Calculated properties

* orthorhombic (Pca2_1) Hf<sub>0.5</sub>Zr<sub>0.5</sub>O<sub>2</sub>(001) ferroelectric capacitor with O-terminated IrO<sub>2</sub>(100) electrodes at zero bias, 8 cation planes thick, ordered alloy, rutile IrO2 strained to fit the film, abrupt single-domain model, polarization counted from cubic fluorite, with 1/2 O removed and 1/2 F added for each outermost cation at its top interface, polarized away from the top interface: spin-polarized r²SCAN+rVV10 on geometries relaxed without spin (remark: the same calculation in HSE06 missed its lab check) electron barrier height for polarization directed away from the interface 2.83 eV, Schottky barrier for electrons Φ<sub>Bn</sub> (P toward the contact) 1.57 eV, E<sub>F</sub> − E<sub>V</sub> at the interface that the polarisation points away from 1.75 eV, hole Schottky barrier height with polarization pointing toward the interface 3.01 eV
* dissociation of adsorbed OCHCC(O)O into adsorbed CHCC(O)O and O on Ir(100): r²SCAN+rVV10//rev-vdW-DF2 (remark: the same calculation in rev-vdW-DF2 missed its lab check; the barrier may be too low, as DFT didn't follow the whole path) activation barrier relative to the adsorbed reactant 1.16 eV
* O vacancy near the interface of ZrO<sub>2</sub>/SiO<sub>2</sub> on Si(001), 0.1 Å into the amorphous ZrO2 from interface 3, the second interface of SiO2 with ZrO2, at a site bonded to 1 Si + 2 Zr: HISS (remark: one site in one model; a lower structure may be missing; the same calculation in HSE06 missed its lab check) effective U for charge state +1 -1.81 eV
* a bilayer of PtSSe (Se-Pt-S from the bottom) on GaS in AbbA BaC stacking, sites lettered from the bottom, anions in capitals, strained to a common lattice: HSE06 on r²SCAN+rVV10 geometries (remark: not checked against measurements) calculated bandgap energy 2.26 eV
* loss of H⁺ and H<sub>2</sub>O from [La(HO<sub>2</sub>)<sub>2</sub>(H<sub>2</sub>O)<sub>5</sub>]⁺ to give [La(HO<sub>2</sub>)<sub>2</sub>(OH)(H<sub>2</sub>O)<sub>3</sub>] in water, ligand, in any protonation state: peroxide: r²SCAN-D4/SMD//B3LYP-D4 with no outer waters and a literature proton hydration energy (remark: the same calculation in ωB97M-V/SMD missed its lab check; the method's mean absolute error on like measurements is 4.0 log units) pKa (25 °C) 13.8
* hydroxylated monoclinic HfO<sub>2</sub>(-111) with terminal and bridging OH densities of 2.3 and 2.3 nm⁻² respectively, band of the rock of CH3 bonded to C (mixed with the twist of CH2 bonded to Al and C; wag of CH2 bonded to Al and C; the lower in wavenumber of 2 such; 4 modes per cell) at the reacting site after the step O-H* + AlEt3 → O-AlEt2* + C2H6, 1.3 nm² cell: DFT-PBEsol (remark: not checked against measurements; the product may have lower forms) IR intensity per cell with the field normal to the surface 38 km/mol
* elementary step CH<sub>3</sub>C(CH<sub>2</sub>)CH<sub>3</sub>* + * → CH<sub>3</sub>C(CH)CH<sub>3</sub>* + H* on Mo<sub>5</sub>Si<sub>3</sub>(110) with Si termination: rev-vdW-DF2 (remark: this method missed its lab check) activation barrier relative to the adsorbed reactant 0.76 eV, transition-state energy relative to the gas-phase reactant -0.60 eV
* the aqueous cleavage of the Si-Si bond of SiH2-Si on an edge of a ten-atom cage cut from silicon and capped with H, as on a (100) face (a cluster model of silicon) by HF with H3O⁺, 3 further explicit waters, etchant at 1 mol/L, its parts already together, direct path with no adduct: ωB97M-V/C-PCM//B3LYP-D4 (remark: this method missed its lab check) Gibbs free energy barrier at 25 °C (largest rise from the reactants or any preceding minimum) 150.8 kJ/mol, log10(k<sub>Eyring</sub>/s⁻¹) per bond at 25 °C with 1 mol/L pre-associated etchant -13.6
* one F atom replacing one O atom in amorphous In-Zn oxide (In:Zn atomic ratio 1:5), at an O site originally bonded to Zn at 1.93 Å, Zn at 1.99 Å, Zn at 2.04 Å, Zn at 2.07 Å: DD-PBE0 (remark: a learned potential made the glass; not checked against measurements; one site in one model) Fermi level, counted upwards from the conduction band minimum, at which the ion takes two electrons and parts into a neutral O vacancy and a distant ion (charge +1) 1.14 eV
* free-standing (001) slab of polar orthorhombic (Pca21) ZrO<sub>2</sub> with 6 cation layers, polar axis c, 1×2 cell, with 2 × (OH⁻ added on the positive face and H⁺ added on the negative face), doped with 2 Sm for Zr and 1 O vacancy per 53 Å² cell, dopants in the outermost cation layer at the polarization's positive face: PBEsol on r²SCAN+rVV10 geometries (remark: not checked against measurements; includes a lasting rearrangement of the host; sensitive to the arrangement of H) ΔE<sub>vac</sub>(doped) − ΔE<sub>vac</sub>(undoped) with ΔE<sub>vac</sub> taken as positive minus negative polar face -0.22 eV
* H-terminated Si(001)-(2×1), reaction CH3(g) + H* → CH4(g) (abstraction by a radical) at a surface Si atom, 2.36 nm² cell: HSE06-D3(BJ)//r²SCAN+rVV10 with a CCSD(T) cluster correction (remark: r2SCAN+rVV10 missed its lab check on barriers) E<sub>act</sub> (adsorbed reactants → TS) 0.23 eV, transition-state energy relative to the separated reactants 0.08 eV, reverse barrier from the adsorbed products 1.44 eV, overall barrier for reaction and desorption, taken as the largest uphill energy difference from any earlier to any later state 0.23 eV
* reaction Si<sub>3</sub>H<sub>8</sub>* + F* -> SiH<sub>3</sub>SiH<sub>2</sub>SiH<sub>2</sub>* + HF* on silicon-terminated TaSi<sub>2</sub>(10-12) precovered with 15.7 F/nm², 1.53 nm² cell: r²SCAN+rVV10//rev-vdW-DF2 (remark: the same calculation in rev-vdW-DF2 missed its lab check on clean surfaces' barriers; the layer has a lower arrangement that the search missed; the barrier may be far too high, as the path may not begin at the reactant's lowest pose; the surface itself rearranges; the layer rearranges into a higher form than its reference, and a lower one may exist; the search may have missed a lower arrangement of the layer; may include a further rebuilding of the surface; the clean surface was searched harder than the layer; it binds differently on the clean surface; the clean surface's value is doubtful) coverage-induced shift of the transition-state energy from its clean-surface value, both relative to the gas phase 1.33 eV